When near-interface N_O plus F in an a-HfO2/a-In2O3 stack (z = 0.6 Å into amorphous In2O3, with z = 0 at interface 1) is calculated with TASK (remark: one site in one model; one charge is only metastable; the glass itself may hold the carrier; includes a wider rearrangement of the stack; its depth differs with its charge; the same calculation in HSE06 missed its lab check), the thermodynamic transition level ε(+2/+1) relative to the valence band maximum of amorphous In2O3 is 2.03 eV.